First-principles data

Compound; Symmetry; Method; Result
tetragonal AgGaGeO4; #82; DFT (r2SCAN); "electron effective mass for density of states calculations 0.34 m_0; effective density of states in the conduction band at 300 K 5e+18 per cm³; hole effective mass 4.2 m_0; mh* (DOS) 13 m_0; effective density of states for holes at T = 300 K 1.2e+21 per cm³; energy separation between the two highest valence bands 0.57 eV"
monoclinic Ba3CrO9Ta2; #12; r2SCAN+U; "electron effective mass for density of states calculations 1.8 m_0; effective density of states in the conduction band at 300 K 6e+19 per cm³; CB1–CB2 separation within the CBM spin channel 0.06 eV; hole effective mass 32 m_0; mh* (DOS) 16 m_0; effective density of states for holes at T = 300 K 1.5e+21 per cm³"
monoclinic C30H34O8; #5; r2SCAN+rVV10; "electron effective mass for density of states calculations 8.4 m_0; effective density of states in the conduction band at 300 K 6.1e+20 per cm³; CB1–CB2 separation 0.01 eV; hole effective mass 7.5 m_0; mh* (DOS) 7.3 m_0; effective density of states for holes at T = 300 K 4.9e+20 per cm³"
tetragonal Bi2CdCs2Mg; #115; r2SCAN+rVV10; "electron effective mass for density of states calculations 0.18 m_0; effective density of states in the conduction band at 300 K 1.9e+18 per cm³; CB1–CB2 separation 0.52 eV; hole effective mass 0.40 m_0; mh* (DOS) 1.2 m_0; effective density of states for holes at T = 300 K 3.1e+19 per cm³"
monoclinic Br6I2Rb3U; #12; r2SCAN+U; "electron effective mass for density of states calculations 8.9 m_0; effective density of states in the conduction band at 300 K 6.7e+20 per cm³; CB1–CB2 separation within the CBM spin channel 0.03 eV; E_CBM(opposite spin) − E_CBM 0.73 eV; hole effective mass 7.0 m_0; mh* (DOS) 5.7 m_0"
monoclinic F5NiSc; #15; r2SCAN+U; "electron effective mass for density of states calculations 14 m_0; effective density of states in the conduction band at 300 K 1.3e+21 per cm³; CB1–CB2 separation within the CBM spin channel 0.21 eV; hole effective mass 22 m_0; mh* (DOS) 22 m_0; effective density of states for holes at T = 300 K 2.6e+21 per cm³"
monoclinic Ag3HfS8Sc3; #12; DFT (r2SCAN); "electron effective mass for density of states calculations 0.98 m_0; effective density of states in the conduction band at 300 K 2.4e+19 per cm³; CB1–CB2 separation 0.04 eV; hole effective mass 0.79 m_0; mh* (DOS) 0.89 m_0; effective density of states for holes at T = 300 K 2.1e+19 per cm³"
monoclinic F6Mn2Sr; #12; r2SCAN+U; "electron effective mass for density of states calculations 0.59 m_0; effective density of states in the conduction band at 300 K 1.1e+19 per cm³; CB1–CB2 separation within the CBM spin channel 1.70 eV; hole effective mass 14 m_0; mh* (DOS) 14 m_0; effective density of states for holes at T = 300 K 1.4e+21 per cm³"
triclinic B2InMnO6; #2; r2SCAN+U; "electron effective mass for density of states calculations 13 m_0; effective density of states in the conduction band at 300 K 1.1e+21 per cm³; CB1–CB2 separation within the CBM spin channel 1.98 eV; hole effective mass 7.3 m_0; mh* (DOS) 9.2 m_0; effective density of states for holes at T = 300 K 7e+20 per cm³"
Sr2LaPaS6; R3; r2SCAN+rVV10; "electron effective mass for density of states calculations 29 m_0; effective density of states in the conduction band at 300 K 3.9e+21 per cm³; CB1–CB2 separation 0.16 eV; hole effective mass 5.5 m_0; mh* (DOS) 14 m_0; effective density of states for holes at T = 300 K 1.3e+21 per cm³"
trigonal BO5PrSi; #144; DFT (r2SCAN); "electron effective mass for density of states calculations 3.0 m_0; effective density of states in the conduction band at 300 K 1.3e+20 per cm³; CB1–CB2 separation 0.00 eV; hole effective mass 2.6 m_0; mh* (DOS) 9.1 m_0; effective density of states for holes at T = 300 K 6.9e+20 per cm³"
monoclinic O12P4RbTm; #14; DFT (r2SCAN); "electron effective mass for density of states calculations 0.52 m_0; effective density of states in the conduction band at 300 K 9.4e+18 per cm³; CB1–CB2 separation 0.92 eV; hole effective mass 34 m_0; mh* (DOS) 18 m_0; effective density of states for holes at T = 300 K 1.9e+21 per cm³"